[HLE17] AlCl3 (R-3), sheet, 1 layer: IP = 9.81 eV
[r²SCAN+rVV10] BiTe2 (C2/m), ultrathin sheet, 2 layers: IP = 4.71 eV
[DFT-r2SCAN] Cd2Hg3STe4 (Cm), (010) face, 6.8 Å film: IP = 5.37 eV
[DFT-HSE06] I3InMn, film, in (110) orientation,, about 8 Å thick (on the ordered crystal's own axes), with Br for the outermost I: IP = 6.31 eV
[DFT (LDA)] LiO2Cl (P42/ncm), sheet, 3 layers: IP = 4.91 eV
[HSE12s] Pb4Se4SnTe (Cm), (010) face, 4.3 Å film: IP = 4.98 eV
[WC] double perovskite La2NiO6Ti, (010) face, 11.1 Å film: IP = 4.85 eV
[HISS] GeO, Al_Ge center in a sheet, 12.5% Al (remark: doubtful): IP = 4.86 eV
[sX-LDA] Br2HfS2, ultrathin sheet: IP = 6.75 eV
[HSE12s] In3Al2PSb4 (R3m), (11-20) surface, 8.8 Å film: IP = 5.24 eV
[HISS] InGeS3, Te substituting for S in a sheet, 16.7% Te (remark: doubtful): IP = 6.91 eV
[DFT-HSE06] GeO2 (Pnma), (001) face, 12.2 Å film: IP = 8.35 eV
[DFT-HSE06] Si2GeN4 (P21/m), (010) surface, 5.9 Å film: IP = 6.95 eV
[BEEF-vdW] Rb2TeBr4I2 (I4/m), (101) surface, 6.4 Å film: IP = 6.38 eV
[DFT-r2SCAN] CaZnAs (C2/m), (010) surface, 12.6 Å film: IP = 3.48 eV
[DFT-HSE06] InGa3N2As2 (Cm), (010) surface, 9.0 Å film: IP = 4.79 eV
[rVV10] Se4SnZr (Imm2), ultrathin sheet, 1 layer (remark: doubtful): IP = 5.66 eV
[DFT-HSE06] CdNa2Se4Si (I-42m), (001) face, 9.9 Å film: IP = 6.02 eV
[DFT-PBEsol] AlAsGaSb (Pmc2_1), (010) face, 14.4 Å film: IP = 4.65 eV
[DFT-HSE06] As2Li3Y (P-3m1), (11-20) face, 12.6 Å film: IP = 4.13 eV
[HISS+SOC] CsNaHgTe2 (I-4m2), (100) surface, 9.5 Å film: IP = 4.67 eV
[r²SCAN+SOC] Bi2Sr3 (P-3m1), (11-20) face, 14.1 Å film: IP = 3.22 eV
[DFT-PBEsol] BaO8TiV2 (C2/m), (110) face, 14.1 Å film: IP = 4.95 eV
[DFT-r2SCAN] BaLa2O2 (I4/mmm), (101) face, 4.1 Å film: IP = 2.23 eV